Simulation summary

At the GFN1-xTB (tight binding) level, normal spinel magnesium gallium oxide (+4.5% biaxial strain in (001), no Poisson relaxation) shows an E(ε) − E(0) of 27.07 meV atom⁻¹ and a mean in-plane normal stress in the tension-positive convention of 7.815 GPa. At the PET-OMat-S (machine-learned potential) level, Ti4Ni3P8 (P-4m2) (-0.8% biaxial strain in the (001) plane) shows an E(ε) − E(0) of 1.244 meV atom⁻¹ and a mean in-plane normal stress in the tension-positive convention of -1.857 GPa. At the MACE-MPA-0 (machine-learned potential) level, ordered In0.5Al0.5N (P3m1) (under uniaxial strain of -1.5% in the [0001] direction) shows an E(ε) − E(0) of 2.088 meV atom⁻¹ and a tension-positive uniaxial stress of -3.308 GPa. According to GGA-PBE, Zr2N2O (P21/m) (-1.5% equibiaxial strain in (001)) has an E(ε) − E(0) of 7.282 meV atom⁻¹ and a mean in-plane normal stress in the tension-positive convention of -6.046 GPa. According to SevenNet-0 (machine-learned potential), diniobium pentoxide (Nb2O5) (Cmmm) (under uniaxial strain of -0.8% in the [100] direction) has an E(ε) − E(0) of 0.548 meV atom⁻¹ and a tension-positive uniaxial stress of -1.502 GPa. According to PET-MAD-S 1.6 (machine-learned potential), Zr2TiPdSi4 (Pm) (-3.6% biaxial strain in the (001) plane, other dimensions held) has an E(ε) − E(0) of 46.38 meV atom⁻¹ and a mean in-plane normal stress in the tension-positive convention of -13.61 GPa. At the Stillinger-Weber (force field) level, wurtzite HgTe (P63mc) (+1.5% biaxial strain in the (11-20) plane, other dimensions held) shows an E(ε) − E(0) of 4.385 meV atom⁻¹ and a mean in-plane normal stress in the tension-positive convention of 1.353 GPa. At the PET-OMat-S (machine-learned potential) level, NaZnO4 (P2/m) (uniaxial [010] strain of +1.5%, laterally clamped) shows an E(ε) − E(0) of 0.894 meV atom⁻¹ and a tension-positive uniaxial stress of 1.639 GPa. According to MACE-MPA-0 (machine-learned potential), Cd3SeTe2 (C222) (-4.5% biaxial strain in (100), no Poisson relaxation) has an E(ε) − E(0) of 44.22 meV atom⁻¹ and a mean in-plane normal stress in the tension-positive convention of -5.755 GPa. At the SevenNet-l3i5 (machine-learned potential) level, rutile tin(IV) oxide (+1% equibiaxial strain in (001)) shows an E(ε) − E(0) of 2.013 meV atom⁻¹ and a mean in-plane normal stress in the tension-positive convention of 2.518 GPa. According to GFN1-xTB (tight binding), Al4SbPAs2 (Pm) (under uniaxial strain of +0.75% in the [001] direction) has an E(ε) − E(0) of 0.278 meV atom⁻¹ and a tension-positive uniaxial stress of 0.516 GPa. At the GGA-PBEsol level, Sb2FeGaO6 (R3) (-3% equibiaxial strain in (0001)) (remark: doubtful) shows an E(ε) − E(0) of 21.45 meV atom⁻¹. According to PET-OMAD-S (machine-learned potential), Ta2NbWCo12 (I4/mmm) (+1.6% biaxial strain in (001), no Poisson relaxation) has an E(ε) − E(0) of 10.32 meV atom⁻¹ and a mean in-plane normal stress in the tension-positive convention of 8.934 GPa. According to MACE-MPA-0 (machine-learned potential), SmMn2Si2 (I4/mmm) (-1% equibiaxial strain in (001)) has an E(ε) − E(0) of 1.879 meV atom⁻¹ and a mean in-plane normal stress in the tension-positive convention of -1.861 GPa. At the GGA-PBEsol level, zabuyelite (Li2CO3) (C2/c) (+2.4% biaxial strain in the (001) plane) shows an E(ε) − E(0) of 3.774 meV atom⁻¹ and a mean in-plane normal stress in the tension-positive convention of 2.808 GPa. According to r²SCAN, SnSi5Ge6 (P3m1) (-1.5% biaxial strain in the (0001) plane) has an E(ε) − E(0) of 5.640 meV atom⁻¹ and a mean in-plane normal stress in the tension-positive convention of -2.876 GPa.